Computed values

| Formula | Space group | System | Method | Remark | Energy of formation [eV] |
|---|---|---|---|---|---|
| YScGa2N4 | P2/m | neutral N-on-Sc antisite, 32-atom cell, from the pure elements | BLYP | doubtful: it includes the strain energy of another functional's geometry | 6.95 |
| CGaHf2 | R3m | Va_Hf (q = 0) defect (site 2 of 2), 28-atom cell, from the pure elements | MS1 | doubtful: it includes the strain energy of another functional's geometry | 5.09 |
| Sr2Bi3 | Pnna | neutral Sr vacancy (site 2 of 2), 40-atom cell, Bi-rich | HSE | doubtful: it includes the strain energy of another functional's geometry | 0.86 |
| BaNbO8P2 | C2/m | O_i (q = 0) defect, 36-atom cell, from the pure elements | r²SCAN | - | -3.15 |